{"compound": "amorphous SiO2 with 4.1 OH per 100 Å² of surface", "system": "reaction C7H5O2* + H* → PhCOOH at a full inhibitor layer of benzoic acid (bound by PhCOOH + OH* → C7H5O2* + H2O; 3.4 per nm²), slab cell with a surface area of 1.45 nm²", "method": "HSE06-D3(BJ)//r2SCAN+rVV10", "remark": "r2SCAN+rVV10 missed its lab check on layers' densities and losses; an unconfirmed saddle; one patch of a glass that a learned potential made; the slab has a lower form", "activation barrier [eV]": 0.97, "largest barrier from a minimum on the path itself [eV]": 1.04}
{"compound": "clean W(110)", "system": "reaction SiMe2(tBu)(NMe2) → C8H20NSi* + H* (by C-H scission; SiMe2(tBu)(NMe2) = (tert-butyl)(dimethylamino)dimethylsilane), slab cell with a surface area of 1.13 nm²", "method": "RPBE//r2SCAN+rVV10", "remark": "not checked against measurements", "reaction energy (from the separated reactants to the adsorbed products, with the surface annealed) [eV]": 0.05}
{"compound": "amorphous HfO2 with 6.7 OH per 100 Å² of surface", "system": "reaction O-H* + Hf(OiPr)4 → O-Hf(OiPr)3* + iPrOH (Hf(OiPr)4 = tetraisopropoxohafnium) at a full inhibitor layer of aniline (bound by aniline + OH* → C6H6N* + H2O; 4.2 per nm²), slab cell with a surface area of 1.19 nm²", "method": "ωB97M-V//r2SCAN+rVV10", "remark": "not checked against measurements; a surface atom is drawn up, over an unknown barrier; an unconfirmed saddle; crowded by its periodic images; one patch of a glass that a learned potential made", "activation barrier (from the adsorbed state) [eV]": 1.87}
{"compound": "bare TiN(100)", "system": "H2 adsorbed on a full inhibitor layer of iodoethane (bound by EtI → C2H5* + I*; 1.7 per nm²), 1.78 nm² cell", "method": "r2SCAN+rVV10", "shortest distance from the molecule's H to the surface's Ti [Å]": 2.16, "elongation of the molecule's most stretched H-H bond on adsorption [%]": 3, "net Bader charge of the adsorbed molecule [e]": -0.01}
{"compound": "clean Ru(0001)", "system": "reaction [C4H9S]* + TiI4 → I* + [C4H9S]TiI3 at a full inhibitor layer of butanethiol (bound by BuSH → C4H9S* + ½ H2; 5.7 per nm²), slab cell with a surface area of 1.57 nm²", "method": "r2SCAN+rVV10", "remark": "an inhibitor lifts off the surface, over an unknown barrier; includes a rearrangement of the surface", "Bader charge of the reacting Ru atom at the transition state [e]": 0.12, "Bader charge of the reacting S atom at the transition state [e]": -0.54, "Bader charge of the reacting Ti atom at the transition state [e]": 1.58, "Bader charge of the reacting I atom at the transition state [e]": -0.29}
{"compound": "clean Cu(111)", "system": "reaction [C5H7O2]* + HfCp(OMe)3 → OMe* + [C5H7O2]Hf(C5H5)(OMe)2* (HfCp(OMe)3 = (cyclopentadienyl)trimethoxohafnium) at a full inhibitor layer of acetylacetone (enol) (bound by Hacac → C5H7O2* + ½ H2; 2.7 per nm²), 10 Pa gas pressure, 1.48 nm² cell", "method": "transition-state theory on r2SCAN+rVV10", "remark": "not checked against measurements; a higher saddle may lie on the way; a product has no bond to the surface, and might desorb; an unconfirmed saddle; the product can fall back, so it assumes a further step that takes 1 s; with estimated vibrations", "log10 of the net rate per site in s⁻¹, ignoring competing reactions (150 °C)": -7.8, "log10 of the net rate per site in s⁻¹, ignoring competing reactions (250 °C)": -8.2, "log10 of the net rate per site in s⁻¹, ignoring competing reactions (350 °C)": -9.5}